Computed values

A neutral vacant germanium site (VGe) (next to 2 C) in Ge<sub>3</sub>C<sub>2</sub> (space group Imm2) (30-atom host supercell) was studied in GFN1-xTB (tight binding), where its density of states N(E) averaged over approximately E<sub>F</sub> ± 0.4 eV equals 0.230 states/eV per atom.

A neutral Y vacancy in YAu2GaAl (space group P4/nmm) (30-atom cell) was studied in r2SCAN, where its density of states N(E) averaged over approximately E<sub>F</sub> ± 0.4 eV equals 0.412 states/eV per atom.